Calculated properties

- V_O with added S near the a-HfO2/a-In2O3 interface, z = 6.5 Å into amorphous In2O3, with z = 0 at interface 1: r²SCAN (remark: one site in one model; shallow levels aren't counted) stable charge state across the a-In2O3 band gap 0.00 e